According to r2SCAN, orthorhombic TaNbRu2Cu4 [Pmm2, orthorhombic] has a ΔHf of 0.00 eV per atom.
According to MACE-MPA-0 (machine-learned potential), NbCoNi [Cmcm] has a ΔHf of -0.19 eV per atom.
At the PET-OMAD-S (machine-learned potential) level, La2Sn2O7 [Fd-3m] (-2% uniaxial strain along [001]) shows a strain energy per atom of 3.813 meV/atom and a uniaxial normal stress (compression negative) of -4.091 GPa.
At the r2SCAN level, orthorhombic PbCd4S3Se2 [Imm2, orthorhombic] shows an average volume per atom of 28.6 Å³/atom.
According to rev-vdW-DF2, monoclinic W4SeTe7 [Pm, monoclinic] (uniaxial strain ∥ [100]: +2.4%) has a theoretical smallest direct gap of 0.774 eV.
According to PBEsol+D3(BJ), orthorhombic GaAl5SbAs5 [Pmm2, orthorhombic] (remark: doubtful: it includes the strain energy of another functional's geometry) has a ΔHf of -0.28 eV per atom.
According to revTPSS, tetragonal TaCrIr6 [P4/mmm, tetragonal] has a theoretical band-gap energy of 0.00 eV.
According to G0W0+BSE, monoclinic C6Br4O6Ru2 [C2/m, monoclinic] has an exciton binding energy (lowest direct state) of 1.693 eV, an EX (lowest bright state) of 3.768 eV and a refractive index n at 589 nm with electron-hole interaction of 1.829.